Simulation summary

Ni3Si (Pm-3m), interstitial Ar, another low site, Ar takes a site of Si and pushes that atom out, Ar next to 10 Ni and 2 Si, host Si displaced off the lattice sites, 0.53 Å from the nearest ideal Si site
functional: r2SCAN meta-GGA
remark: rough, from a coarse k-mesh
trace of the relaxation volume tensor: 31.3 Å3

polar orthorhombic (Pca21) HfO2 with Na on 6.25% of the cation sites and compensating vacancies on 4.69% of the O sites, stress-free, Hf30Na2O61 SQS supercell, one configuration
functional: r2SCAN+rVV10
remark: not checked against measurements
⟨ε∞⟩: 4.54

4H-SiC(0001), with one OH on each top Si atom, ordered monolayer of the aminosilane C10H12F5NSi (O-H* + R-SiMe2(NMe2) → O-SiMe2R* + HNMe2, R = pentafluorophenyl), molecular coverage 3.05 nm⁻², 2 per periodic cell
functional: rev-vdW-DF2
remark: this kind of calculation missed its lab check; on the hexagonally stacked one of this polytype's two terraces; such changes were mostly too negative; the uncoated slab has two close forms, which differ in work function
change in work function after coating, taken as the vacuum-level step with band bending neglected: 1.02 eV

diamond (C), boron–silicon defect pair (B_C–Si_C), charge 0, spin 1/2, about C3v symmetry, nucleus: Si with 3 C at 1.73 Å and 1 B at 1.83 Å, part of the defect, 1.83 Å from the atom with the most spin
functional: HSE06 hybrid DFT
remark: the isotropic part lacks core polarization
²⁹Si Fermi contact term: -147 MHz
silicon-29 dipolar hyperfine coupling constant (A∥ − A_iso)/2: -49.4 MHz

reaction Ru(dmbd)(CO)3* → Ru(CO)3* + dmbd* on Al-terminated RuAl(100) precovered with 1.2 dmbd per nm², 1.61 nm² cell, dmbd: 2,3-dimethylbutadiene
functional: rev-vdW-DF2
remark: this method missed its lab check on clean surfaces' barriers
energy barrier for the surface reaction from the adsorbed initial state: 0.69 eV

(-111)-oriented monoclinic ZrO2 after surface hydroxylation (4.5 × 10¹⁴ OH/cm² in bridging sites), Cl atom (bonded to Si, and to Zr of the surface; one of 2 alike) of intact adsorbed SiHCl3, surface coverage 0.75 nm⁻²
functional: PBEsol ΔSCF on r2SCAN+rVV10 geometries
remark: not checked against measurements; at best metastable, as a reacted form is lower; a bond of the surface opens
ΔBE(Cl 2p3/2) vs. Cl bonded to Si in SiHCl3(g): -3.28 eV

the reaction Ni(iPr-amd)* → Ni(CH3CH(CH3)NC(CH3)NC(CH3)CH3)* + H* on Al-terminated Ni2Al3(10-11), iPr-amd: N,N'-diisopropylacetamidinate
functional: rev-vdW-DF2
remark: this method puts whole depositions too far uphill
reaction energy with each species adsorbed separately: -0.16 eV

beta-Si3N4, hafnium–vacancy defect pair (Hf_Si–Vac_N), on N bonded to 3 Si at 1.74 Å on average, magnetization 1 μB per cell at charge -2 and 0 μB per cell at charge -3
functional: HISS + one-dimensional multiphonon theory with HSE06 coupling
remark: the repulsion is overstated; such values missed their lab check badly, and real capture can be far faster
direct multiphonon electron capture cross-section at 300 K, charge state -2: 6.7e-21 cm²

reaction Rh(MeCp)(chd)* → Rh(MeCp)* + chd* on Rh(211) precovered with 7.9 O per nm², 1.78 nm² cell, chd: 1,3-cyclohexadiene
functional: harmonic transition-state theory on rev-vdW-DF2
remark: this method missed its lab check on clean surfaces' barriers; the barrier may be too high, as the path starts above the reactants' lowest state; the surface itself rearranges; the layer rearranges into a higher form than its reference, and a lower one may exist; may be too fast, as any rise to the separated fragments isn't counted
decadic logarithm of the reactive sticking coefficient at 300 °C in the absence of blocking by the layer: -4.5

InMe3 adsorbed on TiN(111), with a full layer of F in the places of the next N, intact molecule, surface coverage 1.08 nm^-2
functional: r2SCAN+rVV10
remark: an idealized termination
surface deformation energy: 0.02 eV
ΔE_def of the adsorbate: 0.01 eV
interaction energy of adsorbate and substrate frozen in their adsorbed geometries: -0.56 eV
nonlocal dispersion component of E_ads: -0.37 eV

R3m InGaZnO4 with W substituted for 6.25% of the Ga atoms (7.7×10²⁰ cm⁻³), Ga–Zn layer-segregated crystal, periodically repeated neutral dopant, fixed undoped r2SCAN cell, 3m-symmetric site, no spin–orbit coupling
functional: TASK on r2SCAN geometries
remark: the same calculation in HSE06 missed its lab check; another form is close in energy, and other methods may prefer it
m*_opt ∥ c (undoped host, rigid bands, same n): 0.414 m_0
optical effective mass normal to c of the undoped host at the same electron density in the rigid-band approximation: 0.396 m_0

wurtzite GaN (P63mc), interstitial As, charge +3
functional: DFT (PBEsol)
remark: rough, as an atom is too loosely held to be harmonic
As–N stretching force constant for the nearest N atom: 17.7 eV/Å²
radial As–N force constant kr (2nd closest neighbouring N atom): 2.3 eV/Å²
As–N stretching force constant for the 3rd nearest N atom: 0.2 eV/Å²
spring constant along the line from arsenic to the 4th closest nitrogen atom: -0.2 eV/Å²
As–Ga bond-stretching force constant (2 nearest Ga neighbours): 8.1 eV/Å²
As–Ga stretching force constant for the 3rd nearest Ga atom: 8.2 eV/Å²

SnS-type single-layer SnGeSSe (top sublayer Ge + S, bottom sublayer Sn + Se), structure relaxed starting from a polar configuration
functional: r2SCAN+rVV10
remark: not checked against measurements
lattice constant along the armchair (AC) axis: 4.688 Å
lattice period along the zigzag axis: 3.807 Å
thickness between the outermost atomic planes: 2.80 Å
polar cation displacement along the armchair direction: 0.604 Å
in-plane dipole moment per unit area (2D polarization): 452 pC/m
V(top vacuum) − V(bottom vacuum): -0.405 V

TiSi2 (Fddd, no. 70), isolated 0.62 nm thick (010) slab, a the smallest lattice constant and c the largest, thickness 9 atomic layers, Si outermost on each face with the cut 0.72 Å above the next Ti layer, ordered one-sided adsorption of 4.9 H atoms per square nanometer on top, conduction parallel to [100] at 300 K
functional: r2SCAN meta-GGA
remark: not checked against measurements
ballistic-limit G/W: 2.52 G₀/nm
Sharvin conductance per unit area: 0.316 ×10¹⁵ S/m²
ballistic conductance per area normalized to the bulk value: 0.473
(σ/τ)/(σ/τ)_bulk at equal constant τ: 0.262
fraction of the adsorbate-free film's ballistic conductance along the same lattice direction: 0.627

amorphous In-Zn oxide (In:Zn = 5:1), O atom (bonded to 4 In; 2.91 Å from the defect) at an O vacancy holding two H (charge 0; as two H on metals; the missing O was bonded to 3 In; nearest metals In at 1.8 Å, In at 2.3 Å, In at 2.4 Å, In at 3.1 Å and In at 3.3 Å)
functional: LAK on r2SCAN geometries
remark: such values missed their lab check; a learned potential made the glass
¹⁷O quadrupole coupling constant (C_Q): -2.68 MHz

first transition state in the aqueous cleavage of the Ti-N bond of Ti(OH)3-NHTi(OH)3 (a cluster model of the oxidised surface of a nitride of Ti) by H2PO4⁻, 3 further explicit waters, etchant at 1 mol/L, a path on which the metal first binds the new group; at this point: Ti-O forms
functional: ωB97M-V/SMD//B3LYP-D4
Wiberg bond index (WBI) for the Ti-N bond to the departing group: 0.51

reaction Sc(Me-amd)Cp2* → ScCp2* + Me-amd* on Al/Sc-terminated Al3Sc(111) precovered with 6.9 H per nm², 2.03 nm² cell, Me-amd: N,N'-dimethylacetamidinate
functional: r2SCAN+rVV10//rev-vdW-DF2
remark: the same calculation in rev-vdW-DF2 missed its lab check on clean surfaces' barriers; the search may have missed a lower arrangement of the layer; any barrier to entering the layer is left out; only an estimate, as no saddle converged; further bonds break past the saddle
transition-state energy relative to the gas-phase reactant: 0.33 eV

initially bare amorphous HfO2, then with 7.5 HCl per nm² added, recoil ejection of HfCl4 from the surface, single trajectory, E_recoil = 4.046 eV, whole-group kick of HfCl4 (shared ligands counted) outward along the normal, 2 Hf-Cl + 2 Cl-Hf anchoring bonds, Hf depth 2.09 Å below the highest atom, 1.19 nm² cell at 0 K
functional: r2SCAN molecular dynamics
remark: may be off, as the trajectory didn't conserve energy well; a learned potential made the glass
magnetic moment summed over the atomic spheres of the HfCl4 at 34.3 fs: 0.00 μ_B
magnetic moment summed over the atomic spheres of the HfCl4 at 74.8 fs: 0.00 μ_B
magnetic moment summed over the atomic spheres of the HfCl4 at 125.8 fs: 0.00 μ_B
magnetic moment summed over the atomic spheres of the HfCl4 at 188.8 fs: 0.00 μ_B
magnetic moment summed over the atomic spheres of the HfCl4 at 272.8 fs: 0.00 μ_B
magnetic moment summed over the atomic spheres of the HfCl4 at 397.3 fs: 0.00 μ_B

bare Co(0001), ordered monolayer of the amine C10H6F17N (R-NH2 → RNH2*, R = 1H,1H,2H,2H-perfluorodecyl), 2.72 molecules per nm², 1 per cell
functional: r2SCAN+rVV10 on rev-vdW-DF2 geometries
remark: not checked against measurements; uncertain by about 0.2 μB
adsorption-induced change in the spin magnetic moment of the ferromagnetic slab: 0.0 μB per molecule

amorphous In-Ga-Zn-O (In:Ga:Zn = 2:1:3), O atom (bonded to 3 In at 2.10 to 2.23 Å), non-defective cell, melt-quench realization 3
functional: HSE06 on r2SCAN geometries
remark: such values missed their lab check; a learned potential made the glass
¹⁷O quadrupole coupling constant (C_Q): 2.50 MHz

GeCl4 + CH3C(O)OH → GeCl3OC(CH3)(O) + HCl protolysis transition state in the gas phase, reaction path with spin multiplicity 1
functional: ωB97X-D3(BJ)
H-Cl distance (forming bond): 1.51 Å
Mayer bond order between the bond-forming H and Cl atoms: 0.58

aqueous Ge-O scission with HF2⁻ as the etching species (GeH(SiH3)2-OH cluster for SiGe), with 3 extra explicit water molecules and 1 M etchant, via an associative route
functional: ωB97M-V/SMD//B3LYP-D4
remark: this method missed its lab check; no saddle was found, so a constrained structure stands in for it
Gibbs free energy of the first transition state (Ge-F bond formation) relative to the separated reactants at 25 °C: 43.7 kJ mol⁻¹
ΔG(TS3, Ge–O cleavage) vs. separated reactants at 25 °C: 23.0 kJ mol⁻¹

the reaction WOCl4(g) + 2/3 CH3CH2OH(g) → W(s) + 1/3 CO2(g) + CO(g) + 4 HCl(g)
functional: r2SCAN+rVV10//rev-vdW-DF2
remark: this method missed its lab check, putting depositions too far uphill
reaction energy (electronic): 3.83 eV
thermodynamic driving force as ΔG of reaction at 200 °C, each gas at 1 bar: 1.00 eV
thermodynamic driving force as ΔG of reaction at 300 °C, each gas at 1 bar: 0.50 eV
thermodynamic driving force as ΔG of reaction at 400 °C, each gas at 1 bar: 0.00 eV

quartz (SiO2) (P3_221, no. 154), silver dopant on a silicon site, total spin moment of 1 μB in the 0 charge state and 0 μB in the -1 charge state
functional: DD-r2SCAN
remark: a lower electronic state was found; one vibration describes it poorly; such values missed their lab check
Huang-Rhys parameter for charge state 0, from the relaxed geometry of charge state -1: 91
effective harmonic phonon energy of the q = 0 potential energy curve in the 0/-1 configuration coordinate diagram: 15 meV
Huang-Rhys parameter for charge state -1, from the relaxed geometry of charge state 0: 110
effective harmonic phonon energy of the q = -1 potential energy curve in the 0/-1 configuration coordinate diagram: 19 meV
photoluminescence linewidth at 0 K for recombination of a conduction-band electron with the defect in charge state 0: 0.58 eV
full width at half maximum of the emission band at 0 K for hole capture at charge -1: 0.50 eV

an extra Sb atom in amorphous La2O3, Fermi level at mid-gap
functional: DD-PBE0 on r2SCAN geometries
remark: not checked against measurements; a learned potential made the glass; this method may prefer other sites
stable charge state q: 3 e

gaseous SO3, name: sulfur trioxide
functional: binary-encounter-Bethe (BEB) theory on G0W0 levels//ωB97X-D3(BJ)
remark: not checked against measurements
electron-impact total ionization cross section (TICS) at 15 eV: 0.125 Å²
electron-impact total ionization cross section (TICS) at 20 eV: 1.11 Å²
electron-impact total ionization cross section (TICS) at 30 eV: 3.21 Å²
electron-impact total ionization cross section (TICS) at 50 eV: 5.41 Å²
electron-impact total ionization cross section (TICS) at 70 eV: 6.25 Å²
electron-impact total ionization cross section (TICS) at 100 eV: 6.53 Å²

amorphous In-Ga-Zn-O (In:Ga:Zn = 2:1:2), O atom (bonded to 1 In, 1 Ga and 1 Zn; 3.71 Å from the defect) at interstitial H (charge -1; as a hydroxyl; nearest metals Zn at 2.3 Å, Zn at 2.4 Å, In at 2.4 Å, Zn at 2.5 Å and Ga at 3.3 Å)
functional: r2SCAN meta-GGA
remark: such values missed their lab check; a learned potential made the glass; it may ionize in a larger cell; metals trap two of the electrons, and in HSE06 such forms are almost never as stable as charge +1
¹⁷O quadrupole coupling constant (C_Q): 5.71 MHz
EFG tensor asymmetry: 0.22

β-Ga2O3, vacant O lattice site, threefold-coordinated O site bonded to two tetrahedral Ga, charge state 0
functional: HSE06 (partly with r2SCAN force constants) + T-matrix
remark: not checked against measurements; a lower structure may have been missed; this charge state may not be the stable one
lowest resonant phonon-scattering frequency, sharp or broad, from the scattering phase shifts: 3.7 THz

borophosphosilicate glass (Si28B6P4O75, B:P:Si = 3:2:14), reaction P-O + HCl → P-Cl + H-O of one molecule with one P-O bond, attack on P with 4 O ligands, at one bond of length 1.57 Å selected for a low TS, leaving O attached to 1 P and 1 Si at 151° relative to the bond
functional: r2SCAN+rVV10
remark: the glass is a bond-switching model
change in zero-point energy on forming the prereaction complex from the gas-phase molecule and the empty glass: 0.05 eV
reaction-energy zero-point correction ΔZPE (free gas and pristine glass as reference): 0.14 eV

initially bare Ag(111), after adsorbing 4.6 O per nm², removal of one surface atom as AgO(g), 0.86 nm² cell
functional: RPBE//r2SCAN+rVV10
remark: not checked against measurements; a rebuilt layer, which a real surface needn't reach; an upper bound
ΔE_rem (minimum over sites found, any ligands supplied by the surface): 2.95 eV

antipolar orthorhombic (Pbca) Hf0.5Zr0.5O2 with S on 1.56% of the anion sites, stress-free, Hf16Zr16O63S SQS supercell, one configuration
functional: r2SCAN meta-GGA
remark: not checked against measurements
smallest pseudocubic lattice constant: 5.045 Å
intermediate edge length of the pseudocubic cell: 5.090 Å
longest pseudocubic lattice constant: 5.267 Å

amorphous Ga-Zn oxide (Ga:Zn = 2:1), Ga atom (bonded to 4 O; 3.08 Å from the defect) at interstitial H (charge -1; as H on metal; nearest metals Ga at 1.5 Å, Ga at 2.6 Å, Ga at 2.8 Å, Ga at 3.1 Å and Zn at 3.1 Å)
functional: r2SCAN meta-GGA
remark: such values missed their lab check; a learned potential made the glass; usually not the lowest form at this charge; includes a lasting rearrangement of the glass
⁷¹Ga quadrupolar coupling constant C_Q: -12.3 MHz
EFG tensor asymmetry: 0.53